## freestanding HfO2 membrane with (100) faces and 4 cation layers, derived from the centrosymmetric Pbcn polymorph, indices defined for lattice constants 4.9, 5.7, 5.2 Å, nothing adsorbed
one-shot HSE06 on r2SCAN+rVV10 orbitals and geometries results
remark: not checked against measurements; the k-mesh can miss a band edge
mean ionization potential (IP) of the top and bottom surfaces: 8.45 eV
electron affinity E_vac − E_C (avg. of both sides): 2.90 eV
calculated electronic band gap (counting any surface states): 5.55 eV

## the reaction Al(CH3CH(CH2)CH3)2* + TiBr4* → Al(CH3CH(CH2)CH3)2Br* + TiBr3* on Al-terminated Al3Ti(110)
optB88-vdW//rev-vdW-DF2 results
remark: the same calculation in rev-vdW-DF2 missed its lab check; the program warned about an electronic state; close to its periodic image, so may depend on the cell's size; further bonds break past the saddle
E_a relative to separately adsorbed reactants: 0.47 eV

## 4-atom Ag cluster on the bare InP(110) surface, most stable configuration found, no reaction with the surface
r2SCAN+rVV10 results
remark: this method missed its lab check; an atom lies within the surface
cluster binding energy per atom vs. separated adatoms on the surface (positive = bound): 0.54 eV
ΔE for detaching one adatom to infinite separation on the surface: 0.90 eV
formation energy per atom with respect to bulk metal: 0.68 eV
binding energy per atom relative to free atoms (positive = bound): 2.49 eV
energy to split into supported clusters of 2 and 2 atoms: 0.10 eV

## aqueous reaction HF + H15FSi10 (SMILES F[Si]12[SiH2][SiH]3[SiH2][SiH]([SiH2][SiH]([SiH2]3)[SiH2]1)[SiH2]2) → H16F2Si10 (SMILES F[Si]1(F)[SiH2][SiH]2[SiH2][SiH]([SiH3])[SiH2][SiH]([SiH2]2)[SiH2]1), 1 M in pure H2O, no dissociation, no explicit solvent waters
ωB97M-V/SMD//B3LYP-D4 results
remark: checked against only a few measurements; the continuum hydrates HF too weakly
reaction free energy at 25 °C: -88.4 kJ mol⁻¹
electronic energy of reaction: -114.7 kJ mol⁻¹